Calculated properties

ZrCo$_{3}$B (Pm-3m, no. 221), constrained to the ZrRh$_{3}$B lattice / r²SCAN (remark: doubtful; without LO-TO splitting) / highest phonon wavenumber at q = 0 (without LO–TO splitting) 519 cm-1